crystal & symmetry & functional & ΔHf [eV/atom] \\
\hline
TiNbAl4 & Amm2, #38 & DFT-LDA & -0.41 \\